{"formula": "Ge1 V1 W1", "sg": "P-62m", "xc": "GGA-PBEsol", "bulk elastic modulus [GPa]": 226}
{"formula": "Al1 K3 P2", "sg": "Ibam", "xc": "GGA-PBEsol", "bulk elastic modulus [GPa]": 23}
{"formula": "Mg2 O8 P2 Sr1", "sg": "R-3", "xc": "GGA-PBEsol", "bulk elastic modulus [GPa]": 75}
{"formula": "Au1 Ca2 N1", "sg": "R3m", "xc": "GGA-PBEsol", "bulk elastic modulus [GPa]": 62}
{"formula": "Ga2 Hf2 Mo1 V1", "sg": "P-4m2", "xc": "HSE", "bulk elastic modulus [GPa]": 162}
{"formula": "B1 Co3 Zr1", "sg": "Pm-3m", "xc": "GAM", "bulk elastic modulus [GPa]": 216}
{"formula": "Cl1 H1 Na2 O1", "sg": "P2_1/m", "xc": "SevenNet-0 (machine-learned potential)", "bulk elastic modulus [GPa]": 24}
{"formula": "KNaSnF6", "sg": "P312", "xc": "GGA-PBEsol", "bulk elastic modulus [GPa]": 22}
{"formula": "ordered BaAs0.5P3.5", "sg": "P1", "xc": "GGA-PBEsol", "bulk elastic modulus [GPa]": 20}
{"formula": "Cs2 Hf2 Hg3 S8", "sg": "P-1", "xc": "GGA-PBEsol", "bulk elastic modulus [GPa]": 17}
{"formula": "C5 Si2 Ta2 Ti1", "sg": "P3m1", "xc": "PET-OMAD-S (machine-learned potential)", "bulk elastic modulus [GPa]": 197}
{"formula": "Cu2 Hg1 S2 Se2 Si1", "sg": "Fmm2", "xc": "PET-OMAD-S (machine-learned potential)", "bulk elastic modulus [GPa]": 72}
{"formula": "Nb1 P2", "sg": "C2/m", "xc": "GGA-PBEsol", "bulk elastic modulus [GPa]": 167}
{"formula": "Ta1 Ti2 W2", "sg": "I4/mmm", "xc": "EAM (force field)", "bulk elastic modulus [GPa]": 180}
{"formula": "Rh1 Si2", "sg": "Fm-3m", "xc": "HSE", "bulk elastic modulus [GPa]": 177}
{"formula": "MoRh", "sg": "P4/mmm", "xc": "r²SCAN", "bulk elastic modulus [GPa]": 291}
{"formula": "Ag1 Cu2 Se4 V1", "sg": "P-42m", "xc": "HISS+SOC", "bulk elastic modulus [GPa]": 27}
{"formula": "Y2OsAgC", "sg": "P4/mmm", "xc": "HISS", "bulk elastic modulus [GPa]": 129}
{"formula": "YRh2Sn", "sg": "I4/mmm", "xc": "GGA-PBEsol", "bulk elastic modulus [GPa]": 154}
{"formula": "Na2CdS2", "sg": "P3m1", "xc": "PET-OMAD-S (machine-learned potential)", "bulk elastic modulus [GPa]": 33}
{"formula": "Al2 Cu1 Ni1", "sg": "I-4m2", "xc": "EAM (force field)", "remark": "doubtful: it relaxed to a cell whose proportions differ from the given one's by over 8%", "bulk elastic modulus [GPa]": 87}
{"formula": "Al5As4Sb", "sg": "I-4m2", "xc": "GGA-PBEsol", "bulk elastic modulus [GPa]": 68}
{"formula": "ordered Mg0.2Cd0.2Zn0.6O", "sg": "Imm2", "xc": "SevenNet-l3i5 (machine-learned potential)", "bulk elastic modulus [GPa]": 121}
{"formula": "CuHf2Sb3", "sg": "P-4m2", "xc": "r²SCAN", "bulk elastic modulus [GPa]": 101}
{"formula": "Ge4 Si1 Sn1", "sg": "P3m1", "xc": "GGA-PBEsol", "bulk elastic modulus [GPa]": 64}
{"formula": "In1 Mo1 Ni6", "sg": "P4/mmm", "xc": "PET-OMat-S (machine-learned potential)", "bulk elastic modulus [GPa]": 183}
{"formula": "Al4 Pd1 Ru3", "sg": "Im-3m", "xc": "r²SCAN", "bulk elastic modulus [GPa]": 213}
{"formula": "AuIn2Ga", "sg": "R3m", "xc": "PET-OMAD-S (machine-learned potential)", "bulk elastic modulus [GPa]": 57}
{"formula": "Ag2 Cd1 Se3 Si1 Te1", "sg": "Cm", "xc": "PET-OMAD-S (machine-learned potential)", "bulk elastic modulus [GPa]": 50}
{"formula": "B1 Pt2 Zn1", "sg": "Imma", "xc": "PET-MAD-S 1.6 (machine-learned potential)", "bulk elastic modulus [GPa]": 89}
{"formula": "ordered Co2Hf0.5Zr0.5Ge2", "sg": "Cmmm", "xc": "GGA-PBEsol", "bulk elastic modulus [GPa]": 181}
{"formula": "Fe2 Ir1 Ru1 Si4 Sr2", "sg": "C222", "xc": "PET-OMat-S (machine-learned potential)", "bulk elastic modulus [GPa]": 70}